Calculated properties

[r²SCAN] molybdenum mononitride (MoN) (Pnma, No. 62), phosphorus trapped by the molybdenum vacancy, P adjacent to 3 N, relative to the defect-free crystal and gas-phase P2, pure Mo as reservoir for the removed Mo (remark: not checked against measurements; the defect's cell may have distorted, which slightly raises its energy): solution energy E_sol excluding zero-point energy = 2.68 eV, heat of solution with zero-point correction = 2.72 eV